Simulation summary

[r²SCAN+rVV10 with HSE06 band edges] Pm-3m SrTiO3(110)/P2_1/c Ca3WO6(010) stack: valence band offset of the film with respect to the substrate = 0.567 eV, conduction band offset of the film with respect to the substrate = -0.717 eV
[r²SCAN+rVV10 with HSE06 band edges] P-3m1 MgCl2(0001)/P4_2/mnm ZnF2(100) stack: valence band offset of the film with respect to the substrate = 1.34 eV, conduction band offset of the film with respect to the substrate = 2.19 eV